Simulation summary

According to PBEsol on HSE06 geometries, Al on C's site next to B on C's site in C (Fd-3m) (charge +1, spin 1/2, about Cs symmetry, nucleus: C with 3 C at 1.50 to 1.52 Å and 1 Al at 1.80 Å, 2.88 Å from the atom with the most spin, mean of 2 alike) (remark: probably depends on the cell's size) has an isotropic HFCC for ¹³C of 3.06 MHz, an axial component b of the carbon-13 hyperfine tensor (A∥ = a + 2b) of 5.37 MHz and a Voronoi spin population of the atom of 0.042 electrons.

At the DD-PBE0 on HSE06 geometries level, the (S_C + Ti_Si) complex in 4H-silicon carbide (4H polytype, charge 0, spin 1, on the quasi-cubic site of C and the quasi-cubic site of Si, about C3v symmetry, nucleus: C with 4 Si at 1.86 to 1.89 Å, 5.31 Å from the atom with the most spin, mean of 3 alike) shows an isotropic HFCC for ¹³C of 4.13 MHz, an axial component b of the carbon-13 hyperfine tensor (A∥ = a + 2b) of 0.40 MHz and a Voronoi spin population of the atom of 0.009 electrons.